Computed values

Sr4IrAg3 (R-3m) by r2SCAN+rVV10 → density of states within about 0.2 eV of the Fermi energy 0.516 states/eV per atom
HfMnGaC (P-6m2), spins ferromagnetic by r²SCAN → density of states within about 0.2 eV of the Fermi energy 0.446 states/eV per atom, spin polarisation near the Fermi level 11.06 %, max. atomic spin moment m_s 2.597 μ_B
NbWGe2Si2 (C2/m), at 10 GPa by GGA-PBEsol → density of states within about 0.2 eV of the Fermi energy 0.247 states/eV per atom
Ba-Zn-Pb-Ga compound BaZnPbGa2 (Imm2, no. 44) by r2SCAN+SOC → density of states within about 0.2 eV of the Fermi energy 0.297 states/eV per atom
palladium nickel platinum silicide (PdNiPtSi2) (Pmc2_1, no. 26), +2.4% equibiaxial strain in (100) by r2SCAN+SOC → density of states within about 0.2 eV of the Fermi energy 0.196 states/eV per atom
Mn-Ag-In compound Mn3Ag4In (I4/mmm, no. 139), lattice parameters set to Mn3Pd4In values by GGA-PBEsol → density of states within about 0.2 eV of the Fermi energy 0.638 states/eV per atom, spin polarisation near the Fermi level -47.55 %, max. atomic spin moment m_s 3.622 μ_B
barium scandium bismuth nitride (Ba2ScBiN6) (P4/mmm, no. 123), ε = +2.4% along [110], all other strain components zero by HISS → density of states within about 0.2 eV of the Fermi energy 0.566 states/eV per atom, strain energy 1.581 meV per atom, stress along the uniaxial loading direction (positive for tension) 1.697 GPa
chromium vanadium tungsten nitride (CrV2WN4) (P-6m2, no. 187), -3% [0001] uniaxial strain by SOGGA → density of states within about 0.2 eV of the Fermi energy 0.499 states/eV per atom, strain energy 21.03 meV per atom, stress along the uniaxial loading direction (positive for tension) -25.91 GPa